DFT results

HSE06 gives CaBe2F6 [P2] a magnetization M of 0.0 μ_B/atom.

r2SCAN gives Y3Co2In4 [P-6] a magnetization M of 0.1 μ_B/atom.

r2SCAN predicts that SrCr3O4 [Pm-3n] has a magnetization M of 0.0 μ_B/atom.

r2SCAN gives Ba2EuBiO6 [R-3] (remark: the magnetic order is undecided) a magnetization M of 0.6 μ_B/atom.

r2SCAN predicts that Na3Cu2SbO6 [C2/m] has a magnetization M of 0.0 μ_B/atom.

r²SCAN+U predicts that CsAg2FeF6 [F-43m] has a magnetization M of 0.0 μ_B/atom.

r2SCAN predicts that AcSF [P4/nmm] has a magnetization M of 0.0 μ_B/atom.

r²SCAN+rVV10 predicts that AgAl2Cl7 [Cc] has a magnetization M of 0.0 μ_B/atom.